First-principles data

Compound, Space group, Case, Method, Remark, Result
monoclinic C6H4BCl3N2S, C2/m, -, DD-r2SCANH, -, calculated E_gap 4.2 eV
orthorhombic BrI, Cmcm, -2% biaxial strain in the (001) plane, r2SCAN+D3(BJ), doubtful, harmonic average of the effective mass of holes over crystal directions 1.370 m_e